{"formula": "AlScO3", "sg": "R3c, #161", "case": "Pb on the Al site (Pb_{Al}), 25% Pb-doped", "xc": "mBJ", "total spin magnetic moment of the cell [μ_B]": 1, "highest spin moment of any atom [μ_B]": 0.220}
{"formula": "Sn2SiGe3", "sg": "P3m1, #156", "case": "Bi on the Sn site (Bi_{Sn}) (next to 3 Ge and 1 Sn), 1/12 substitution", "xc": "RPBE", "remark": "doubtful: it includes the strain energy of another functional's geometry", "energy of substitution [eV]": 0.7}
{"formula": "tetradymite-type Sb2SeTe2", "sg": "R-3m, #166", "case": "neutral Se self-interstitial (Se_{i}), (0001) biaxial strain ε = +2%, 35-atom cell, relative to the pure elements", "xc": "PBE+D3", "remark": "doubtful: it includes the strain energy of another functional's geometry", "defect formation energy [eV]": 2.1}
{"formula": "(11-20)-oriented ordered AlP0.5As0.5 surface", "sg": "R3m, #160", "case": "6.0 Å thick layer", "xc": "r²SCAN", "ionization energy [eV]": 5.7}